DFT results

free-standing (001) slab of tetragonal (P42/nmc) HfO2 with 7 cation layers, indices in the a, b, c = 3.6, 3.6, 5.2 Å setting, adsorbate-free
functional: r2SCAN on r2SCAN+rVV10 geometries
remark: not checked against measurements
surface energy σ (mean of both faces): 1.5 J/m²
E − E(bulk monoclinic P21/c): 484.3 meV per cation
polymorph energy of the bulk from which the slab was cut, measured from the monoclinic (P21/c) bulk: 147.5 meV per cation
vacuum-level difference ΔE_vac between the two sides (absolute value): 0.01 eV

freestanding ZrO2 membrane with (100) faces and 6 cation layers, derived from the polar oIII polymorph (Pca2_1), polar axis along c, 2 HF adsorbed on each surface per 26 Å² cell
functional: r2SCAN+rVV10
remark: not checked against measurements
surface energy σ (mean of both faces, relative to the crystal and free HF at 0 K): -0.8 J/m²
E_rel w.r.t. monoclinic P21/c bulk and HF(g) at 0 K: -185.0 meV per cation
polymorph energy of the bulk from which the slab was cut, measured from the monoclinic (P21/c) bulk: 34.8 meV per cation
ΔE per adsorbed HF with respect to the clean film (negative when adsorption is favored): -2.078 eV

a free-standing (010) film of 6 cation layers cut from monoclinic (P21/c) Hf0.5Zr0.5O2, Hf and Zr in alternate planes, with 1 NH3 taken up on each face per 27 Å² cell
functional: LDA on r2SCAN+rVV10 geometries
remark: not checked against measurements
surface energy σ (mean of both faces, relative to the crystal and free NH3 at 0 K): 0.9 J/m²
E_rel w.r.t. monoclinic P21/c bulk and NH3(g) at 0 K: 245.1 meV per cation
ΔE per adsorbed NH3 with respect to the clean film (negative when adsorption is favored): -1.261 eV